{"formula": "CuBi₂PtO₆", "sg": "R3, rhombohedral", "xc": "DFT-PBEsol", "atomic volume [Å^3/atom]": 12.5}
{"formula": "KAgMnCl₆", "sg": "P312, trigonal", "xc": "r²SCAN+rVV10", "atomic volume [Å^3/atom]": 26.8}
{"formula": "W₂VS₅Te", "sg": "P3m1, trigonal", "xc": "SCAN+rVV10", "atomic volume [Å^3/atom]": 19.0}
{"formula": "SrScF₅", "sg": "Immm, orthorhombic", "xc": "DFT (r2SCAN)", "atomic volume [Å^3/atom]": 17.5}